Computed values

Task: estimate the DFT-r2SCAN result for an O atom (bonded to 4 Zn; 2.90 Å from the defect) at interstitial H (charge -1; as H on metal; nearest metals Zn at 1.7 Å, In at 1.9 Å, Zn at 2.4 Å, In at 3.1 Å and Ga at 3.5 Å) in amorphous InGaZnO₄ (a-InGaZnO₄) (remark: not checked against measurements; a learned potential made the glass; usually not the lowest form at this charge; without the cell's charged background, about 0.2 eV higher per unit of positive charge; with the core hole its sign may differ).
Answer: O 1s BE shift (initial state only) vs. mean O BE of the defect-free film -0.09 eV and initial-state O 1s core-level binding energy shift relative to the same atom in the defect-free structure -0.19 eV